Simulation summary

Experiment gives FeSi2 (Cmce) a formation enthalpy of -81.9 kJ/mol.
Task: estimate the PET-OMat-S (machine-learned potential) result for gamma-iron disilicide.
Answer: energy of formation -0.25 eV/atom

Task: estimate the r2SCAN+rVV10 result for orthorhombic AgLa<sub>2</sub>O<sub>3</sub>H (Immm) (remark: doubtful: it includes the strain energy of another functional's geometry).
Answer: energy of formation -2.26 eV/atom

Task: estimate the PBEsol result for TiNi3Al5 (Imm2).
Answer: energy of formation -0.38 eV/atom

As measured, ZnS (cubic, F-43m) has a formation enthalpy of -205.2 kJ/mol (298 K).
Q: What does BEEF-vdW give for ZnS (P3m1) (remark: doubtful: it includes the strain energy of another functional's geometry)?
A: The energy of formation is -0.87 eV/atom.

Task: estimate the PBEsol result for orthorhombic Ni<sub>4</sub>Ru<sub>3</sub>Al (Pmmm).
Answer: energy of formation -0.07 eV/atom

Q: What does PBEsol give for hexagonal KVSe<sub>2</sub> (P6<sub>3</sub>/mmc)?
A: The energy of formation is -0.86 eV/atom.

Task: estimate the HSE06 result for tetragonal In<sub>5</sub>SiS<sub>4</sub> (I4/m).
Answer: energy of formation -0.36 eV/atom

Q: What does HSE06 give for monoclinic HfGa<sub>2</sub>F<sub>8</sub> (C2/m) (remark: doubtful: it includes the strain energy of another functional's geometry)?
A: The energy of formation is -3.11 eV/atom.